Calculated properties

1. Si5C3 in Cm, (010) surface, 6.4 Å film: r²SCAN (remark: doubtful: it includes the strain energy of another functional's geometry) surface energy 1.3 J/m²
2. orthorhombic Ba3HfO9Ti2 in Pmm2, no. 25, Pb-on-Ba substitution (site 1 of 2), 1 in every 6 substituted: GGA-PBE lattice constant a 4.082 Å, lattice constant b 12.13 Å, lattice constant c 4.203 Å, mean distance from the doped site to its 12 nearest neighbours 2.949 Å, change in volume per atom -0.057 %
3. ScInN2 in Pmmn: GGA-PBEsol mean electron mass 0.87 electron masses
4. rhombohedral AlGaNP in R3m, no. 160, (11-20) surface, film thickness 3.5 Å: LDA ionization potential 6.1 eV
5. TaTiRu2 in P4/mmm, (110) surface, 4.4 Å film: GGA-PBE mean distance to the nearest neighbour 2.578 Å, distance between the film's outermost nuclei 2.175 Å, shortest distance between two atoms 2.575 Å
6. W6C5 in C2/m: GGA-PBEsol lattice constant a 5.268 Å, lattice constant b 9.124 Å, lattice constant c 5.246 Å, density 16.24 g/cm³, mean distance to the nearest neighbour 2.141 Å, β of the conventional cell 109.4 °
7. monoclinic Al2Ga3InN6 in Cm, no. 8, neutral N-on-Al antisite defect (site 1 of 2), 36-atom supercell: r²SCAN mean outward shift of the defect site's first shell of neighbours 0.123 Å, largest shift of a host atom 0.318 Å
8. rock salt NaCl in Fm-3m, no. 225, (110) surface, film thickness 8.1 Å: MS2 electron affinity 1.7 eV [measured: NaCl (Fm-3m): electron affinity = 0.5 eV]
9. orthorhombic CaGeSr in Pnma, no. 62: GGA-PBE energy of formation -0.6 eV per atom
10. Ga2PAs in Cm, under -0.75% of biaxial strain in the (11-20) plane ({110} on the underlying cubic axes): r2SCANh theoretical widest gap near the Fermi level 2.057 eV, theoretical gap between filled and empty levels 2.057 eV [measured: unstrained GaP0.5As0.5 (alloy, F-43m): band gap = 2.05 eV]
11. rhombohedral Mg3O5Zn2 in R-3m, no. 166, neutral vacancy on the Mg sublattice (site 2 of 2), 40-atom supercell: r²SCAN net spin moment of the cell 2 μB, largest spin moment on one atom 0.269 μB
12. tetragonal AuLiO in I4/mmm, no. 139, (100) surface, film thickness 13.8 Å: r2SCAN+SOC work function 6.0 eV
13. tetragonal Ba2O6SnZr in P4/mmm, no. 123, N-on-O substitution (next to 1 Sn and 1 Zr), 1 in every 24 substituted: GGA-PBEsol lattice constant a 5.872 Å, lattice constant c 4.167 Å, mean distance from the doped site to its 2 nearest neighbours 2.113 Å, change in volume per atom 0.556 %
14. stishovite (SiO2) in P42/mnm, (100) surface, 14.8 Å film: HSE06@PBE ionization potential 9.9 eV [measured: SiO2 (amorphous): ionisation energy = 9.4 eV]
15. orthorhombic Si2TiZr in Pmc21, no. 26, neutral vacancy on the Ti sublattice, 32-atom supercell: r²SCAN density of states within about 0.4 eV of the Fermi level 0.416 states/eV per atom
16. α-AgGaO2 in R-3m, (11-20) surface, 6.0 Å film: GGA-PBEsol electron affinity 4.6 eV
17. rhombohedral Cd5SeTe4 in R3m, no. 160, (010) surface, film thickness 4.5 Å: SevenNet-l3i5 (machine-learned potential) surface energy 0.1 J/m²
18. hexagonal SiC (carborundum) in P-6m2, no. 187, sheet, 2L: rev-vdW-DF2 (remark: doubtful) ionization potential 4.9 eV [measured: SiC (phase not stated): ionisation energy = 6.5 eV (approximate value)]
19. Ge2SSe, neutral S-on-Se antisite defect in a sheet, 36-atom supercell: LDA ionization potential 4.6 eV
20. monoclinic NiS4Zn in P21/c, no. 14: r²SCAN energy of formation -0.4 eV per atom
21. CdMg, (110) film, approx. thickness 8 Å, Pb instead of the outermost Cd: r2SCAN+D3(BJ) work function 3.9 eV
22. orthorhombic TaTiW in Imma, no. 74: r²SCAN density of states within about 0.4 eV of the Fermi level 0.740 states/eV per atom
23. monoclinic As4Br3P3 in Cm, no. 8, sheet, 1L: PET-MAD-S 1.6+D3(BJ) (machine-learned potential) cleavage energy 0.3 J/m²
24. cubic perovskite strontium titanium oxide, Bi-on-Ti substitution, 1 in every 8 substituted: LAK (remark: doubtful) net spin moment of the cell 0.408 μB, largest spin moment on one atom 0.082 μB
25. rhombohedral C5Si4Ti in R3m, no. 160, N-on-C substitution (site 4 of 5), dopant: N, 20%: LDA (remark: doubtful) net spin moment of the cell 0.218 μB, largest spin moment on one atom 0.086 μB
26. Sc2Te3 in R-3m, sheet, 3 layers: PBE+D3(BJ) mean distance to the nearest neighbour 2.861 Å, height between the outermost atoms 26.81 Å, mean spacing of the layers 9.953 Å
27. trigonal AlBN2 in P3m1, no. 156, (11-20) surface, film thickness 4.3 Å: HSE06 electron affinity 2.6 eV
28. 2H-copper(I) gallium oxide in P63/mmc, no. 194, (11-20) surface, film thickness 6.0 Å: PET-OMAD-S (machine-learned potential) surface energy 1.0 J/m²
29. Ge3Si in P3m1, Ga substituting for Ge (site 2 of 6), 1 in 24: PET-OMat-S (machine-learned potential) substitution energy 0.3 eV
30. Cr2F5 in C2/c, neutral Cu interstitial, 28-atom cell, Cr-rich: GGA-PBEsol defect formation energy 3.1 eV
31. orthorhombic AlHf3N in Cmcm, no. 63, C-on-N substitution, 1 in every 6 substituted: MACE-MPA-0 (machine-learned potential) substitution energy 1.8 eV
32. GeSi5N8 in I-4: PBEsol0 theoretical widest gap near the Fermi level 5.808 eV, theoretical gap between filled and empty levels 5.808 eV